DFT results

* amorphous InGaZnO₄ quenched at 270 K/ps, O atom (bonded to 2 Ga and 2 Zn; 2.70 Å from the defect) at an O vacancy holding one H (charge +1; as H on metal; the missing O was bonded to 1 In and 3 Zn; nearest metals Zn at 1.9 Å, Zn at 1.9 Å, Zn at 2.3 Å, In at 2.4 Å and Ga at 3.6 Å): DFT (r2SCAN) (remark: such values missed their lab check; a learned potential made the glass) C_Q(¹⁷O) -2.57 MHz, EFG asymmetry parameter η 0.77